According to DFT (PBEsol), RhLiSiO4 (P4_122, #91) has an E_f of -2.0 eV/atom.
At the DFT (r2SCAN) level, Sn2TlRbSe6 (P1, #1) shows an E_f of -0.6 eV/atom.
According to DFT (r2SCAN), Ni2Fe7Y3 (R-3m, #166) has a D_calc of 6.93 g/cm3, a decomposition energy (negative if stable) of 78 meV/atom, a cohesive energy per atom of 4.58 eV/atom and a DOS(E_F) of 0.51 per eV per atom.
According to DFT (PBE), TaPtZn (P63/mmc) has a V/N of 16 Å³/atom.
According to DFT (r2SCAN), NbAlK2O5 (P-6m2, #187) has a V/N of 15 Å³/atom.
At the DD-r2SCANH with spin-orbit coupling level, Cs2PbO3 (Cmcm) shows an energy by which the lowest direct gap exceeds the band gap with the DD-r2SCANH functional of 0.01 eV.
According to r2SCAN+U, MnScTiO4 (Imma) has a net spin moment of 0.0 Bohr magnetons per atom.
At the DFT (PBE) level, Al2CoLi2 (I4/mmm, #139) shows a maximum local magnetic moment of 0.46 μ_B, a J_s of 0.00 T, an absolute DOS spin polarization at E_F of 0.0 % and an energetic preference for ferromagnetism over the lowest-lying alternative ordering of -1 meV per magnetic atom.
At the DFT (PBE) level, Tl2TeI6 (P2_1/c, #14) shows a net spin moment of 0.0 Bohr magnetons per atom.
According to DFT (r2SCAN), Mn2FeH5 (I4mm) has a D_calc of 4.75 g/cm3 and a cohesive energy per atom of 2.87 eV/atom.
According to HSEsol, K3Bi2P3O12 (P-3, #147) has an E_f of -2.2 eV/atom.
According to DFT (PBE), CrSeI (F-43m, #216) has an E_f of -0.5 eV/atom.